Calculated properties

## Ca0.257Ba0.743F2 [Fm-3m], randomly substituted solid solution
r2SCAN meta-GGA results
mean nearest-neighbour Ba–F distance: 2.66 Å
mean nearest-neighbour Ca–F distance: 2.46 Å

## Cr2Ga0.5Al0.5C [P63/mmc], randomly substituted solid solution
r2SCAN meta-GGA results
mean nearest-neighbour Cr–Ga distance: 2.71 Å
mean nearest-neighbour Cr–Al distance: 2.71 Å
⟨d_NN(Ga–Ga)⟩: 2.97 Å
mean nearest-neighbour Ga–Al distance: 2.94 Å
⟨d_NN(Al–Al)⟩: 2.93 Å

## Gd1.25Y0.75Ti2O7 [Fd-3m], random alloy
r2SCAN meta-GGA results
mean nearest-neighbour Gd–O distance: 2.43 Å
mean nearest-neighbour Y–O distance: 2.41 Å

## YTa0.75Nb0.25O4 [C2/c], randomly substituted solid solution
r2SCAN meta-GGA results
mean nearest-neighbour Nb–O distance: 1.89 Å
mean nearest-neighbour Ta–O distance: 1.90 Å

## Ti5Ge1.5Si1.5 [P63/mcm], randomly substituted solid solution
r2SCAN meta-GGA results
mean nearest-neighbour Ti–Ge distance: 2.68 Å
mean nearest-neighbour Ti–Si distance: 2.65 Å
⟨d_NN(Ge–Ge)⟩: 3.08 Å
mean nearest-neighbour Ge–Si distance: 3.06 Å
⟨d_NN(Si–Si)⟩: 3.03 Å

## Sr3VMnO7 [I4/mmm], randomly substituted solid solution
r2SCAN+U results
mean nearest-neighbour V–O distance: 1.91 Å
mean nearest-neighbour Mn–O distance: 1.99 Å

## Sc1.5Lu0.5Si2O7 [C2/m], randomly substituted solid solution
r2SCAN meta-GGA results
mean nearest-neighbour Lu–O distance: 2.21 Å
mean nearest-neighbour Sc–O distance: 2.13 Å

## Mg2Ge0.114Si0.886 [Fm-3m], randomly substituted solid solution
r2SCAN meta-GGA results
mean nearest-neighbour Mg–Ge distance: 2.75 Å
mean nearest-neighbour Mg–Si distance: 2.75 Å

## Y0.875Sc0.125AlO3 [Pnma], randomly substituted solid solution
r2SCAN meta-GGA results
mean nearest-neighbour Sc–O distance: 2.33 Å
mean nearest-neighbour Y–O distance: 2.40 Å

## CaZr0.125Sn0.875O3 [Pnma], randomly substituted solid solution
r2SCAN meta-GGA results
mean nearest-neighbour Sn–O distance: 2.07 Å
mean nearest-neighbour Zr–O distance: 2.09 Å

## LaCo0.25Ru0.75Si [P4/nmm], random alloy
r2SCAN+rVV10 results
mean nearest-neighbour Co–Si distance: 2.36 Å
mean nearest-neighbour Ru–Si distance: 2.41 Å

## ZnSi0.643Ge0.357As2 [I-42d], randomly substituted solid solution
r2SCAN meta-GGA results
mean nearest-neighbour Ge–As distance: 2.43 Å
mean nearest-neighbour Si–As distance: 2.37 Å

## Co0.5Mn0.5B [Pnma], randomly substituted solid solution
r2SCAN meta-GGA results
mean nearest-neighbour Mn–B distance: 2.16 Å
mean nearest-neighbour Co–B distance: 2.13 Å

## Ag3Sn0.25Sb0.75 [Pmmn], random alloy
r2SCAN meta-GGA results
mean nearest-neighbour Ag–Sn distance: 3.00 Å
mean nearest-neighbour Ag–Sb distance: 3.03 Å

## Zr0.25Ti0.75 [P63/mmc], randomly substituted solid solution
r2SCAN meta-GGA results
⟨d_NN(Ti–Ti)⟩: 2.96 Å
mean nearest-neighbour Ti–Zr distance: 3.02 Å
⟨d_NN(Zr–Zr)⟩: 3.11 Å

## Fe0.25Ge0.75Se2 [I-42d], randomly substituted solid solution
r2SCAN+rVV10 results
mean nearest-neighbour Ge–Se distance: 2.37 Å
mean nearest-neighbour Fe–Se distance: 2.33 Å

## Cr0.25Mo0.75P4 [C2/c], randomly substituted solid solution
r2SCAN meta-GGA results
mean nearest-neighbour Mo–P distance: 2.43 Å
mean nearest-neighbour Cr–P distance: 2.36 Å

## Ge0.111Sn0.889 [Fd-3m], random alloy
r2SCAN meta-GGA results
⟨d_NN(Ge–Ge)⟩: 2.55 Å
mean nearest-neighbour Ge–Sn distance: 2.69 Å
⟨d_NN(Sn–Sn)⟩: 2.83 Å

## Cu2Hg0.5Fe0.5GeS4 [I-42m], random alloy
r2SCAN meta-GGA results
mean nearest-neighbour Hg–S distance: 2.55 Å
mean nearest-neighbour Fe–S distance: 2.33 Å

## BaMo0.1W0.9O4 [I41/a], random alloy
r2SCAN meta-GGA results
mean nearest-neighbour Mo–O distance: 1.77 Å
mean nearest-neighbour W–O distance: 1.78 Å

## LaGa0.875Cu0.125O3 [R-3c], randomly substituted solid solution
r2SCAN meta-GGA results
mean nearest-neighbour Cu–O distance: 1.98 Å
mean nearest-neighbour Ga–O distance: 1.97 Å

## Zr5Si1.5Pt1.5 [P63/mcm], randomly substituted solid solution
r2SCAN meta-GGA results
mean nearest-neighbour Zr–Si distance: 2.86 Å
mean nearest-neighbour Zr–Pt distance: 2.90 Å
⟨d_NN(Si–Si)⟩: 3.34 Å
mean nearest-neighbour Si–Pt distance: 3.37 Å
⟨d_NN(Pt–Pt)⟩: 3.10 Å

## Hf0.9Zr0.1O2 [P21/c], randomly substituted solid solution
r2SCAN meta-GGA results
mean nearest-neighbour Zr–O distance: 2.16 Å
mean nearest-neighbour Hf–O distance: 2.15 Å

## CuSc0.633Al0.367O2 [R-3m], randomly substituted solid solution
r2SCAN meta-GGA results
mean nearest-neighbour Al–O distance: 1.94 Å
mean nearest-neighbour Sc–O distance: 2.10 Å

## La2MgRh0.75Ti0.25O6 [P21/c], randomly substituted solid solution
r2SCAN meta-GGA results
mean nearest-neighbour Rh–O distance: 2.00 Å
mean nearest-neighbour Ti–O distance: 1.96 Å

## Ga0.756In0.244Sb [F-43m], random alloy
r2SCAN+rVV10 results
mean nearest-neighbour Ga–Sb distance: 2.66 Å
mean nearest-neighbour In–Sb distance: 2.79 Å

## Ca0.754Mg0.246S [Fm-3m], randomly substituted solid solution
r2SCAN meta-GGA results
mean nearest-neighbour Mg–S distance: 2.72 Å
mean nearest-neighbour Ca–S distance: 2.82 Å

## Mg0.625Ni0.375MoO4 [P2/c], randomly substituted solid solution
r2SCAN+U results
mean nearest-neighbour Ni–O distance: 2.07 Å
mean nearest-neighbour Mg–O distance: 2.09 Å

## Cu2SiSe1.125S1.875 [Cc], random alloy
r2SCAN meta-GGA results
mean nearest-neighbour Cu–Se distance: 2.41 Å
mean nearest-neighbour Cu–S distance: 2.29 Å
mean nearest-neighbour Si–Se distance: 2.30 Å
mean nearest-neighbour Si–S distance: 2.18 Å

## Ag0.062Mg0.938Te [P63mc], randomly substituted solid solution
r2SCAN+rVV10 results
mean nearest-neighbour Mg–Te distance: 2.79 Å
mean nearest-neighbour Ag–Te distance: 2.77 Å

## V0.25Mg0.75S [Fm-3m], randomly substituted solid solution
r2SCAN meta-GGA results
mean nearest-neighbour Mg–S distance: 2.59 Å
mean nearest-neighbour V–S distance: 2.56 Å

## Fe1.125Si1.875N4 [P63/m], randomly substituted solid solution
r2SCAN meta-GGA results
mean nearest-neighbour Si–N distance: 1.74 Å
mean nearest-neighbour Fe–N distance: 1.85 Å